Relaxed structures from a DFT study of Br on N's site in GaAl7N8 (Cm)

They can include metastable forms and reference structures, such as a clean host or a free molecule. Learned potentials proposed many of the starting structures, and made any amorphous part.

A periodic cell (Al28BrGa4N31, charge -2), relaxed in r2SCAN with forces of up to 0.24 eV/Å left:
64
Lattice="-5.0094 -6.2314 -5.3961 5.0094 -6.2314 5.3961 -5.0098 -6.2314 5.3975" pbc="T T T"
Al -5.005 -7.733 -2.663
Al -2.509 -9.382 -1.866
N -4.408 -9.349 -1.863
Al -2.229 -6.404 -1.711
N -4.136 -6.346 -1.744
Al -2.215 -3.015 -1.707
N -1.841 -9.347 -0.134
Al -5.003 -6.223 -0.07
N -2.026 -12.359 0.039
Ga -0.025 -12.393 0.016
N -6.951 -9.283 -0.041
Ga -5.035 -9.278 -0.032
Ga -0.096 -6.298 0.149
N -1.919 -3.101 0.146
Al -0.051 -3.1 0.103
N -1.999 -6.302 0.156
N -4.722 -10.977 0.814
Al -7.235 -10.93 0.784
N -4.462 -7.715 0.911
Al -2.552 -4.694 0.938
N 0.585 -4.658 0.939
N 0.562 -1.55 0.939
Al -2.798 -10.667 0.973
Al -2.568 -7.99 1.021
N 0.626 -7.88 0.952
N -6.936 -14.134 2.578
Al -5.086 -14.148 2.649
N -1.953 -13.964 2.748
Br -1.157 -10.971 2.695
N -6.996 -10.931 2.726
Al -4.792 -10.942 2.74
Al 1.065 -10.924 2.695
Al 0.041 -7.852 2.734
Al -5.059 -7.727 2.675
N -1.917 -4.664 2.727
Al -0.024 -4.685 2.716
N -1.847 -7.78 2.764
Al -2.814 -9.402 3.359
N -4.402 -6.22 3.547
N -4.404 -15.63 3.55
Al -2.523 -15.559 3.577
Al -2.835 -12.451 3.648
N 0.891 -9.272 3.621
Al -2.502 -6.253 3.578
N 0.594 -6.235 3.573
Al 2.478 -6.188 3.603
N -4.786 -12.651 3.662
N -4.763 -9.255 3.684
N -2.038 -9.373 5.256
Ga -0.043 -9.363 5.306
N -1.905 -6.326 5.34
Al -0.039 -6.319 5.335
Al -4.956 -15.626 5.374
N -1.945 -12.481 5.361
N -4.12 -17.112 6.188
Al -2.535 -10.914 6.214
Al -2.558 -7.834 6.219
Al -2.507 -14.006 6.304
N 0.562 -10.933 6.284
N 0.586 -7.784 6.304
Al 2.473 -7.725 6.342
N -1.922 -10.923 8.03
N -1.905 -13.928 8.079
Al -0.028 -10.927 8.062

A periodic cell (Al28BrGa4N31, charge -2, atomic moments summing to 0.7 μB), relaxed in r2SCAN with forces of up to 0.25 eV/Å left:
64
Lattice="-5.0094 -6.2314 -5.3961 5.0094 -6.2314 5.3961 -5.0098 -6.2314 5.3975" pbc="T T T"
Al -4.999 -7.739 -2.666
N -4.401 -9.352 -1.872
Al -2.512 -9.396 -1.832
Al -2.252 -6.375 -1.715
N -4.153 -6.335 -1.74
Al -2.202 -3.001 -1.708
N -6.965 -9.277 -0.053
Ga -5.05 -9.27 -0.063
Al -5.001 -6.236 -0.057
Ga -0.001 -12.408 0.002
N -1.913 -9.411 -0.044
N -1.977 -6.285 0.139
Ga -0.064 -6.272 0.12
Al -0.066 -3.087 0.114
N -1.929 -3.087 0.156
Al -7.227 -10.923 0.777
N -4.752 -10.946 0.779
N 0.595 -7.877 0.943
N -4.422 -7.749 0.917
Al -2.546 -4.682 0.94
N 0.582 -4.647 0.942
N 0.583 -1.549 0.945
Al -2.813 -10.905 0.97
Al -2.537 -7.924 0.977
N -6.922 -14.124 2.637
Al -5.067 -14.114 2.66
N -7.001 -10.925 2.722
Al -4.769 -10.916 2.715
Br -1.157 -10.914 2.683
Al 1.065 -10.913 2.697
Al 0.016 -7.865 2.728
Al -5.066 -7.712 2.667
N -1.923 -4.682 2.731
Al -0.029 -4.683 2.715
N -1.916 -13.989 2.759
N -1.907 -7.848 2.755
Al -2.826 -9.434 3.542
N -4.398 -6.211 3.532
N -4.43 -15.619 3.565
Al -2.534 -15.562 3.575
N -4.732 -12.604 3.649
Al -2.802 -12.4 3.556
N 0.9 -9.257 3.621
Al -2.512 -6.274 3.576
N 0.574 -6.249 3.562
Al 2.471 -6.206 3.561
N -4.784 -9.225 3.688
N -1.932 -12.487 5.338
Ga -0.013 -9.36 5.321
N -1.995 -9.345 5.329
N -1.912 -6.332 5.342
Al -0.049 -6.317 5.334
Al -4.986 -15.641 5.394
N 3.028 -6.183 5.356
N -4.119 -17.114 6.189
Al -2.537 -10.919 6.193
Al -2.529 -14.004 6.273
N 0.572 -10.942 6.29
Al -2.54 -7.823 6.269
N 0.581 -7.778 6.307
Al 2.467 -7.687 6.372
N -1.91 -13.932 8.035
N -1.929 -10.919 8.026
Al -0.036 -10.918 8.061

A periodic cell (Al28BrGa4N31, charge -1, atomic moments summing to 0.3 μB), relaxed in r2SCAN with forces of up to 0.23 eV/Å left:
64
Lattice="-5.0094 -6.2314 -5.3961 5.0094 -6.2314 5.3961 -5.0098 -6.2314 5.3975" pbc="T T T"
Al -5.007 -7.731 -2.652
N -4.411 -9.338 -1.852
Al -2.517 -9.367 -1.833
Al -2.279 -6.368 -1.709
N -4.17 -6.327 -1.723
Al -2.245 -3.005 -1.698
N -1.896 -9.35 -0.056
N -2.02 -12.381 0.034
Ga -0.017 -12.399 0.025
N -6.961 -9.276 -0.028
Ga -5.05 -9.271 -0.036
Al -4.992 -6.226 -0.027
N -1.972 -6.263 0.133
Ga -0.062 -6.262 0.128
N -1.916 -3.092 0.146
Al -0.048 -3.086 0.116
N -4.683 -10.953 0.82
Al -7.27 -10.918 0.79
Al -2.776 -10.77 0.909
N -4.427 -7.741 0.941
Al -2.537 -7.883 0.984
N 0.601 -7.861 0.958
Al -2.546 -4.673 0.951
N 0.59 -4.641 0.955
N 0.572 -1.541 0.959
N -6.92 -14.104 2.637
Al -5.066 -14.112 2.672
N -7.003 -10.917 2.731
Al -4.801 -10.904 2.739
Br -1.189 -10.945 2.695
Al 1.043 -10.912 2.708
Al 0.013 -7.847 2.742
Al -5.064 -7.709 2.697
N -1.924 -4.666 2.74
Al -0.029 -4.675 2.728
N -1.952 -13.951 2.762
N -1.907 -7.827 2.76
Al -2.803 -9.4 3.518
N -4.424 -15.607 3.583
Al -2.535 -15.555 3.591
N -4.681 -12.597 3.646
N 0.865 -9.264 3.631
Al -2.512 -6.256 3.593
N -4.406 -6.207 3.564
N 0.573 -6.238 3.58
Al 2.464 -6.191 3.602
Al -2.773 -12.458 3.696
N -4.729 -9.234 3.694
N -2.014 -9.354 5.328
Ga -0.026 -9.353 5.341
Al -4.977 -15.618 5.401
N -1.925 -12.477 5.403
N -1.905 -6.314 5.358
Al -0.04 -6.304 5.35
N -4.146 -17.103 6.207
Al -2.526 -14.007 6.324
Al -2.529 -10.906 6.258
N 0.571 -10.929 6.313
Al -2.547 -7.811 6.271
N 0.591 -7.768 6.322
Al 2.476 -7.733 6.354
N -1.91 -13.93 8.089
N -1.925 -10.907 8.069
Al -0.03 -10.91 8.09

A periodic cell (Al56BrGa8N63, charge +2), relaxed in r2SCAN with forces of up to 0.11 eV/Å left:
128
Lattice="-10.0192 -6.2314 0.0014 10.0192 -6.2314 -0.0014 -0.0004 -6.2314 10.7936" pbc="T T T"
N -1.998 -6.225 0.003
Ga -0.028 -6.175 -0.001
N 3.101 -6.228 0.002
Al 5.001 -6.216 -0.001
Al -0.01 -3.168 0.006
N -1.93 -3.119 0.009
Al -2.516 -10.898 0.911
Br 0.739 -10.897 0.915
Al 3.219 -10.912 0.907
Al -7.493 -7.797 0.904
N -4.396 -7.783 0.939
Al -2.529 -7.783 0.933
N 0.608 -7.778 0.918
Al 2.518 -7.777 0.903
Al 7.491 -7.799 0.931
N 5.622 -7.73 0.94
N -4.527 -4.705 0.922
Al -2.554 -4.667 0.911
Al 2.505 -4.679 0.911
N 5.626 -4.705 0.926
N 0.609 -4.644 0.938
N 0.614 -1.635 0.925
N -1.943 -10.899 2.728
N -6.922 -7.78 2.7
Al -5.022 -7.789 2.712
N -1.895 -7.801 2.704
Al -0.002 -7.783 2.711
N 3.097 -7.792 2.698
Al 4.996 -7.785 2.713
N 8.122 -7.783 2.703
Al 10.014 -7.797 2.714
N -1.93 -4.669 2.693
Al -0.014 -4.672 2.708
N 3.103 -4.678 2.699
Al 4.997 -4.675 2.704
N 3.194 -10.91 2.753
Al 5.092 -10.907 2.801
Al -0.144 -10.902 3.09
Al -2.533 -12.485 3.617
N 0.599 -12.48 3.643
Al 2.516 -12.463 3.608
Al -7.504 -9.351 3.6
N -4.439 -9.346 3.601
Al -2.558 -9.323 3.611
N 0.634 -9.331 3.598
Al 2.542 -9.347 3.611
N 5.625 -9.323 3.615
Al 7.52 -9.337 3.608
N -4.359 -6.257 3.58
Al -2.472 -6.241 3.613
N 0.583 -6.228 3.596
Al 2.49 -6.228 3.595
N 5.612 -6.232 3.563
N 0.615 -3.119 3.558
N -1.899 -12.463 5.4
Al 0.005 -12.49 5.446
N 3.059 -12.463 5.401
Ga 5.01 -12.467 5.41
N -6.917 -9.349 5.399
Al -5.016 -9.348 5.402
N -1.955 -9.346 5.395
Ga -0.004 -9.322 5.445
N 3.115 -9.349 5.404
Al 5.019 -9.343 5.411
N 8.07 -9.346 5.401
N -1.893 -6.232 5.407
Al 0.009 -6.224 5.397
N 3.048 -6.23 5.394
Ga 4.996 -6.229 5.401
Ga 0.001 -3.125 5.396
Al -2.506 -14.019 6.302
N 0.63 -14.001 6.313
Al 2.52 -14.027 6.301
Al -7.51 -10.902 6.303
N -4.395 -10.872 6.314
Al -2.507 -10.907 6.303
N 0.615 -10.938 6.32
Al 2.514 -10.902 6.304
N 5.626 -10.873 6.323
Al 7.518 -10.908 6.299
N -4.393 -7.825 6.319
Al -2.506 -7.783 6.302
Al 2.522 -7.792 6.299
N 5.626 -7.817 6.318
N 0.631 -7.747 6.309
N 0.617 -4.706 6.322
N -1.89 -14.023 8.097
Al 0.006 -13.997 8.051
N 3.111 -14.022 8.097
N -6.905 -10.902 8.103
Al -5.001 -10.905 8.086
N -1.889 -10.908 8.092
Al 0.005 -10.906 8.096
N 3.098 -10.903 8.099
Al 4.992 -10.904 8.091
N 8.116 -10.909 8.101
Al -5.014 -7.786 8.083
N -1.887 -7.777 8.097
Al 0.009 -7.808 8.05
N 3.111 -7.799 8.094
Al 5.006 -7.797 8.082
Al -0.01 -4.672 8.082
N -4.36 -9.342 8.925
N 0.639 -6.248 8.916
Al -2.53 -15.581 8.963
N 0.6 -15.555 8.954
Al 2.517 -15.574 8.981
Al -7.471 -12.47 8.984
N -4.396 -12.469 8.963
Al -2.503 -12.462 8.97
N 0.613 -12.465 8.963
Al 2.519 -12.462 8.994
N 5.581 -12.463 8.991
Al 7.464 -12.459 8.958
Al -2.472 -9.346 8.975
N 0.581 -9.344 9
Al 2.496 -9.35 8.99
N 5.614 -9.349 8.953
Al -0.137 -15.253 10.6
Ga -0.15 -6.577 10.585
Ga 5.077 -15.485 10.731
Al -4.933 -12.545 10.742
N -1.941 -15.559 10.781
N 3.12 -15.547 10.772
N -6.835 -12.509 10.77
N 8.023 -12.476 10.778
N 3.046 -9.356 10.791
Ga 4.994 -9.362 10.789

A periodic cell (Al56BrGa8N63), relaxed in r2SCAN with forces of up to 0.15 eV/Å left:
128
Lattice="-10.0192 -6.2314 0.0014 10.0192 -6.2314 -0.0014 -0.0004 -6.2314 10.7936" pbc="T T T"
N 7.944 -6.187 0.012
N -2.005 -3.167 0.02
Br 0.651 -11.025 0.838
Al -2.524 -10.88 0.913
Al 3.089 -10.917 0.898
Al -7.479 -7.788 0.92
N -4.375 -7.772 0.937
Al -2.51 -7.778 0.922
N 0.62 -7.77 0.917
Al 2.527 -7.767 0.898
Al 7.493 -7.791 0.903
N 5.604 -7.736 0.94
N -4.502 -4.715 0.932
Al -2.551 -4.686 0.917
N 5.61 -4.681 0.935
N 0.594 -4.594 0.903
Al 2.49 -4.648 0.893
N 0.715 -1.631 1.044
Al 0.009 -14.022 2.716
N -1.934 -10.89 2.731
N 3.174 -10.904 2.746
N -6.873 -7.773 2.722
Al -4.995 -7.783 2.712
N -1.89 -7.796 2.701
Al 0.005 -7.775 2.706
N 3.095 -7.784 2.701
Al 4.995 -7.781 2.707
N 8.12 -7.781 2.699
N -1.92 -4.667 2.697
N 3.093 -4.669 2.695
Al 4.988 -4.665 2.7
Al -0.006 -4.649 2.682
Al 5.074 -10.904 2.774
Al -0.118 -10.897 3.044
Al -2.527 -12.479 3.603
Al 2.511 -12.466 3.602
Al -7.509 -9.336 3.594
N -4.426 -9.347 3.598
Al -2.544 -9.326 3.606
N 0.632 -9.322 3.596
Al 2.533 -9.339 3.611
N 5.616 -9.324 3.609
Al 7.519 -9.333 3.595
N -4.351 -6.24 3.572
Al -2.463 -6.229 3.606
N 0.579 -6.219 3.594
Al 2.482 -6.219 3.594
N 5.609 -6.225 3.56
N 0.616 -3.115 3.574
N 0.599 -12.469 3.652
N -1.901 -12.464 5.393
Al 0.004 -12.487 5.433
N 3.06 -12.457 5.394
Ga 5.007 -12.458 5.395
N -6.916 -9.351 5.393
Al -5.019 -9.35 5.391
N -1.954 -9.349 5.382
N 3.111 -9.339 5.405
Al 5.018 -9.338 5.407
N 8.067 -9.343 5.394
N -1.894 -6.228 5.393
Al 0.011 -6.23 5.418
N 3.042 -6.231 5.395
Ga 4.992 -6.228 5.4
Ga 0 -3.122 5.39
Ga -0.002 -9.31 5.462
Al -2.501 -14.018 6.297
N 0.633 -13.996 6.308
Al 2.526 -14.025 6.296
Al -7.514 -10.899 6.309
N -4.385 -10.87 6.304
Al -2.497 -10.904 6.297
N 0.619 -10.949 6.295
Al 2.515 -10.9 6.302
N 5.638 -10.868 6.308
Al 7.53 -10.91 6.297
N -4.413 -7.822 6.292
Al -2.522 -7.784 6.271
Al 2.495 -7.786 6.324
N 5.634 -7.814 6.311
N 0.617 -4.688 6.305
N 0.607 -7.748 6.355
N -1.961 -7.789 8.029
N -1.883 -14.022 8.088
Al 0.015 -14.002 8.052
N 3.123 -14.021 8.088
Al -10.001 -10.899 8.084
N -6.86 -10.882 8.087
Al -4.979 -10.898 8.082
N -1.877 -10.91 8.083
Al 0.027 -10.932 8.074
N 3.143 -10.918 8.078
Al 5.022 -10.909 8.082
N 8.129 -10.908 8.093
Al -4.995 -7.786 8.075
N 3.147 -7.797 8.092
Al 5.026 -7.793 8.083
Al -0.021 -7.816 8.194
N 0.677 -9.455 8.925
N -4.366 -9.342 8.927
N 5.639 -9.349 8.947
N 0.735 -6.152 8.851
Al -2.505 -15.586 8.965
Al 2.529 -15.575 8.972
N 0.612 -15.537 8.951
Al -7.458 -12.452 8.974
N -4.377 -12.465 8.965
Al -2.485 -12.457 8.971
N 0.63 -12.484 8.951
Al 2.538 -12.459 8.984
N 5.584 -12.461 8.982
Al 7.482 -12.474 8.971
Al 2.529 -9.364 8.97
Al -2.469 -9.334 8.979
Ga -0.293 -6.933 10.382
Al -0.1 -15.284 10.621
Ga -4.935 -9.285 10.747
Al -0.034 -9.265 10.712
N -1.922 -15.544 10.782
N 3.113 -15.547 10.772
N -6.81 -12.504 10.766
Al -4.93 -12.524 10.751
N -1.976 -12.463 10.791
Ga -0.006 -12.38 10.783
N 3.109 -12.445 10.792
Al 5.023 -12.438 10.791
N 3.076 -9.341 10.778
Ga 5.005 -9.346 10.783

A periodic cell (Al56BrGa8N63, charge -1, atomic moments summing to 0.5 μB), relaxed in r2SCAN:
128
Lattice="-10.0192 -6.2314 0.0014 10.0192 -6.2314 -0.0014 -0.0004 -6.2314 10.7936" pbc="T T T"
N -1.988 -6.23 0
N 3.098 -6.215 0.003
Al 5.014 -6.208 0.002
N 7.913 -6.177 0.007
N -2.015 -3.165 0.022
Br 0.582 -11.029 0.918
Al -2.542 -10.873 0.917
Al 2.998 -10.918 0.904
Al -7.488 -7.791 0.926
N -4.386 -7.766 0.936
Al -2.518 -7.776 0.925
N 0.607 -7.766 0.909
Al 2.513 -7.766 0.904
Al 7.492 -7.783 0.901
N 5.599 -7.739 0.938
N -4.484 -4.715 0.932
Al -2.552 -4.684 0.919
N 5.588 -4.678 0.935
N 0.583 -4.596 0.908
Al 2.478 -4.649 0.897
N 0.714 -1.651 1.044
Al 0.014 -14.02 2.717
N -1.985 -10.883 2.716
N 3.178 -10.904 2.742
N -6.868 -7.778 2.72
Al -5 -7.782 2.716
N -1.902 -7.795 2.705
Al 0.002 -7.771 2.699
N 3.108 -7.77 2.696
Al 4.995 -7.776 2.707
N 8.114 -7.774 2.7
N -1.925 -4.664 2.7
N 3.081 -4.668 2.699
Al 4.979 -4.663 2.706
Al -0.012 -4.648 2.688
Al 5.067 -10.903 2.763
Al -0.189 -10.883 3.268
N 0.681 -9.268 3.542
Al -2.539 -12.465 3.612
N 0.638 -12.516 3.632
Al 2.51 -12.47 3.6
Al -7.519 -9.332 3.595
N -4.449 -9.342 3.605
Al -2.565 -9.33 3.618
Al 2.537 -9.33 3.599
N 5.612 -9.324 3.609
Al 7.515 -9.326 3.595
N -4.355 -6.236 3.573
Al -2.468 -6.228 3.609
N 0.567 -6.213 3.594
Al 2.47 -6.22 3.595
N 5.594 -6.224 3.568
N 0.606 -3.121 3.578
Ga -0.011 -15.567 5.394
N -1.955 -12.479 5.416
N 3.062 -12.453 5.395
Ga 4.997 -12.453 5.397
Al -0.031 -12.405 5.403
Ga -0.051 -9.419 5.412
N -6.937 -9.345 5.4
Al -5.034 -9.342 5.401
N -2.034 -9.321 5.409
N 3.11 -9.345 5.403
Al 5.007 -9.34 5.407
N 8.052 -9.342 5.396
Al -0.002 -6.255 5.418
N -1.91 -6.223 5.399
N 3.016 -6.239 5.401
Ga 4.97 -6.233 5.407
Al -2.522 -14.023 6.305
N 0.6 -13.965 6.298
Al 2.492 -14.009 6.293
Al -7.534 -10.9 6.308
N -4.417 -10.872 6.313
Al -2.523 -10.9 6.297
Al 2.522 -10.902 6.319
N 5.63 -10.865 6.315
Al 7.521 -10.905 6.297
N -4.441 -7.81 6.306
Al -2.549 -7.769 6.286
N 0.567 -7.8 6.335
Al 2.455 -7.807 6.316
N 5.611 -7.82 6.32
N 0.596 -4.692 6.302
N 0.666 -10.968 6.385
Al -0.002 -13.991 8.047
N -1.981 -7.782 8.043
N -1.901 -14.018 8.096
N 3.097 -14.018 8.091
Al 4.997 -14.013 8.081
N -6.883 -10.88 8.091
Al -5.003 -10.896 8.088
N -1.895 -10.906 8.09
Al 0.018 -10.934 8.104
N 3.148 -10.914 8.097
Al 5.017 -10.904 8.092
N 8.111 -10.904 8.096
N 3.122 -7.799 8.091
Al 5.001 -7.793 8.087
Al 0 -4.668 8.079
Al -0.039 -7.826 8.179
N 0.716 -6.159 8.836
N 0.591 -15.538 8.948
N 0.662 -9.45 8.949
N -4.388 -9.34 8.934
Al -2.515 -15.579 8.971
Al 2.504 -15.573 8.976
Al -7.479 -12.453 8.973
N -4.4 -12.463 8.971
Al -2.505 -12.454 8.975
N 0.615 -12.488 8.97
Al 2.519 -12.454 8.992
N 5.569 -12.461 8.985
Al 7.464 -12.469 8.977
Al 2.513 -9.366 8.978
Al -2.489 -9.33 8.985
N 5.629 -9.342 8.952
Ga -0.302 -6.923 10.38
Al -0.106 -15.303 10.632
Al -0.046 -9.257 10.723
N 3.09 -15.551 10.777
N -1.937 -15.539 10.781
N -6.832 -12.499 10.769
Al -4.95 -12.511 10.762
Ga -0.021 -12.385 10.791
Ga -4.953 -9.297 10.761
N 3.066 -9.341 10.782
Ga 4.992 -9.343 10.788

A periodic cell (Al56BrGa8N63, charge +1, atomic moments summing to 0.6 μB), relaxed in r2SCAN:
128
Lattice="-10.0192 -6.2314 0.0014 10.0192 -6.2314 -0.0014 -0.0004 -6.2314 10.7936" pbc="T T T"
N -1.989 -6.23 0.003
N 3.102 -6.225 0.004
Al 5.011 -6.214 0.002
N 7.972 -6.219 -0.002
N -1.967 -3.142 0.018
Br 0.688 -10.997 0.861
Al -2.516 -10.893 0.913
Al 3.161 -10.92 0.904
Al -7.482 -7.798 0.916
N -4.385 -7.781 0.941
Al -2.519 -7.784 0.929
N 0.612 -7.78 0.919
Al 2.52 -7.778 0.903
Al 7.485 -7.795 0.921
N 5.609 -7.737 0.943
N -4.524 -4.712 0.928
Al -2.555 -4.677 0.915
Al 2.494 -4.669 0.904
N 5.62 -4.697 0.933
N 0.598 -4.624 0.921
N 0.674 -1.645 0.997
Al 0.002 -14.029 2.72
N -1.938 -10.898 2.732
N -6.897 -7.781 2.715
Al -5.009 -7.79 2.716
N -1.894 -7.802 2.705
Al 0 -7.784 2.71
N 3.094 -7.791 2.702
Al 4.993 -7.786 2.714
N 8.12 -7.785 2.702
N -1.927 -4.671 2.696
Al -0.011 -4.664 2.696
N 3.097 -4.678 2.699
Al 4.993 -4.674 2.704
N 3.183 -10.911 2.753
Al 5.082 -10.909 2.792
Al -0.126 -10.905 3.054
Al -2.53 -12.484 3.612
Al 2.513 -12.469 3.607
Al -7.507 -9.349 3.6
N -4.433 -9.35 3.602
Al -2.55 -9.329 3.611
N 0.631 -9.332 3.596
Al 2.535 -9.348 3.611
N 5.62 -9.327 3.615
Al 7.519 -9.338 3.603
N -4.355 -6.252 3.579
Al -2.468 -6.238 3.611
N 0.579 -6.227 3.597
Al 2.484 -6.227 3.596
N 5.61 -6.232 3.564
N 0.615 -3.121 3.57
N 0.599 -12.479 3.65
N -1.902 -12.467 5.399
Al 0.003 -12.491 5.44
N 3.059 -12.465 5.4
Ga 5.007 -12.467 5.406
N -6.917 -9.353 5.399
Al -5.018 -9.352 5.399
N -1.956 -9.35 5.392
N 3.111 -9.348 5.405
Al 5.016 -9.344 5.412
N 8.067 -9.348 5.399
N -1.895 -6.232 5.402
Al 0.009 -6.23 5.409
N 3.043 -6.234 5.396
Ga 4.993 -6.231 5.403
Ga -0.001 -3.127 5.396
Ga -0.005 -9.322 5.45
Al -2.505 -14.022 6.302
N 0.629 -14.002 6.312
Al 2.52 -14.029 6.301
Al -7.513 -10.903 6.308
N -4.391 -10.874 6.312
Al -2.503 -10.909 6.302
N 0.615 -10.947 6.31
Al 2.512 -10.905 6.304
N 5.629 -10.874 6.318
Al 7.521 -10.911 6.3
N -4.403 -7.826 6.309
Al -2.513 -7.785 6.291
N 0.616 -7.754 6.333
Al 2.507 -7.793 6.312
N 5.629 -7.819 6.316
N 0.616 -4.701 6.317
N -1.888 -14.025 8.095
Al 0.009 -14.004 8.055
N 3.114 -14.025 8.095
N -6.883 -10.895 8.097
Al -4.991 -10.904 8.086
N -1.884 -10.91 8.09
Al 0.016 -10.922 8.087
N 3.116 -10.913 8.09
Al 5.001 -10.908 8.088
N 8.119 -10.911 8.1
Al -5.01 -7.789 8.081
N -1.922 -7.783 8.069
Al -0.005 -7.811 8.117
N 3.128 -7.802 8.094
Al 5.015 -7.798 8.085
Al 0.002 -4.673 8.085
N -4.363 -9.343 8.928
N 0.692 -6.201 8.878
Al -2.518 -15.585 8.967
Al 2.519 -15.578 8.979
N 0.604 -15.55 8.954
Al -7.463 -12.464 8.981
N -4.386 -12.47 8.965
Al -2.494 -12.462 8.972
N 0.62 -12.477 8.959
Al 2.526 -12.465 8.993
N 5.575 -12.464 8.987
Al 7.463 -12.466 8.967
N 0.628 -9.402 8.965
Al 2.511 -9.36 8.982
N 5.625 -9.352 8.952
Al -2.472 -9.342 8.98
Ga -0.238 -6.82 10.453
Al -0.114 -15.285 10.619
Ga 5.076 -15.501 10.739
Al -4.931 -12.54 10.747
N -1.931 -15.554 10.784
N 3.113 -15.551 10.774
N -6.82 -12.515 10.768
Ga -0.02 -12.4 10.789
N 3.062 -9.354 10.787
Ga 5 -9.359 10.789
Al -0.021 -9.337 10.764

A periodic cell (Al28BrGa4N31, charge +2), relaxed in HSE06:
64
Lattice="-5.0094 -6.2314 -5.3961 5.0094 -6.2314 5.3961 -5.0098 -6.2314 5.3975" pbc="T T T"
Al -5.02 -7.778 -2.702
N -4.384 -9.339 -1.885
Al -2.512 -9.344 -1.853
Al -7.512 -9.343 -1.806
Al -2.502 -6.221 -1.794
Al -2.476 -3.117 -1.788
N -4.422 -6.244 -1.75
Ga -4.942 -9.267 -0.074
N -6.893 -9.316 -0.023
N -1.97 -9.328 -0.016
N -1.952 -6.225 0.006
Ga -0.01 -6.181 0.017
Al 0.004 -3.156 0.024
N -1.896 -3.113 0.012
Al -5.007 -6.244 0.057
Al -6.826 -10.909 0.904
N -4.512 -10.931 0.915
Al -2.549 -10.894 0.903
Br 0.721 -10.895 0.913
N -4.382 -7.759 0.927
Al -2.515 -7.759 0.926
N 0.61 -7.79 0.909
Al -2.507 -4.666 0.911
N 0.626 -4.643 0.931
N 0.613 -1.61 0.914
N -6.915 -14 2.696
Al -5.017 -13.981 2.659
N -1.898 -14.017 2.701
N -1.972 -10.897 2.721
Al -5.016 -7.818 2.662
N -1.897 -7.794 2.7
Al -0.007 -7.797 2.692
N -1.912 -4.667 2.706
Al -0.013 -4.671 2.691
N -6.831 -10.905 2.751
Al -4.936 -10.902 2.79
Al -0.16 -10.9 3.086
N -4.386 -6.254 3.518
Al 2.469 -6.226 3.541
N -4.422 -15.543 3.553
N -4.384 -12.481 3.586
Al -2.511 -12.496 3.621
N -4.415 -9.322 3.625
Al -2.535 -9.307 3.617
N 0.621 -9.332 3.604
Al -2.472 -6.231 3.592
N 0.595 -6.234 3.55
Al -5.166 -15.255 5.2
Ga -5.184 -6.566 5.186
Al 0.077 -6.296 5.333
N -1.897 -12.461 5.405
N -1.951 -9.345 5.402
N -1.824 -6.269 5.37
N 2.98 -6.238 5.379
Ga -0.009 -9.329 5.451
Al -2.494 -14.02 6.295
Al -2.494 -10.907 6.302
N 0.611 -10.931 6.323
Al -2.491 -7.778 6.294
N 0.629 -7.758 6.319
Al 2.492 -7.818 6.323
N -1.904 -14.025 8.094
N -1.894 -10.906 8.095
Al -0.005 -10.901 8.092

A periodic cell (Al28BrGa4N31, charge +1, net moment 1 μB), relaxed in HSE06:
64
Lattice="-5.0094 -6.2314 -5.3961 5.0094 -6.2314 5.3961 -5.0098 -6.2314 5.3975" pbc="T T T"
Al -5.005 -7.776 -2.689
N -4.38 -9.338 -1.855
Al -7.508 -9.341 -1.812
Al -2.51 -9.339 -1.841
Al -2.503 -6.223 -1.782
Al -2.476 -3.108 -1.787
N -4.418 -6.242 -1.726
N -2.092 -12.435 -0.002
N -6.906 -9.317 -0.027
Ga -4.953 -9.258 -0.049
N -1.971 -9.316 -0.005
N -1.956 -6.227 0.016
Ga -0.013 -6.169 0.014
N -1.931 -3.137 0.022
Al -0.01 -3.093 -0.006
Al -5.014 -6.242 0.076
Br 0.683 -10.981 0.854
Al -6.856 -10.91 0.905
N -4.525 -10.921 0.921
Al -2.554 -10.881 0.913
Al -2.528 -7.756 0.941
N 0.6 -7.786 0.898
Al -2.517 -4.673 0.922
N 0.617 -4.618 0.912
N -4.399 -7.755 0.96
N 0.674 -1.616 0.985
N -6.894 -13.997 2.716
Al -5.008 -13.981 2.666
N -1.892 -14.014 2.7
N -1.945 -10.898 2.721
Al -5.033 -7.808 2.736
N -1.883 -7.793 2.704
Al 0.001 -7.792 2.685
N -1.889 -4.653 2.703
Al -0.002 -4.653 2.679
N -6.84 -10.907 2.755
Al -4.941 -10.91 2.782
Al -0.128 -10.906 3.049
N -4.326 -6.196 3.484
N 0.59 -6.225 3.538
Al 2.467 -6.226 3.547
N -4.417 -15.535 3.557
N -4.377 -12.481 3.584
Al -2.502 -12.486 3.614
N -4.375 -9.367 3.598
Al -2.516 -9.315 3.615
N 0.623 -9.331 3.591
Al -2.455 -6.217 3.594
Ga -5.265 -6.788 5.064
Al -5.158 -15.28 5.215
Al 0.099 -6.283 5.334
N -1.905 -12.454 5.403
N -1.937 -9.34 5.402
Ga -0.002 -9.329 5.441
N -1.801 -6.269 5.372
Al -2.509 -14.018 6.281
Al -2.504 -10.893 6.299
N 0.601 -10.924 6.322
Al -2.472 -7.772 6.308
N 0.625 -7.76 6.321
Al 2.493 -7.809 6.312
N -1.942 -14.025 8.061
N -1.896 -10.899 8.095
Al 0.002 -10.893 8.096
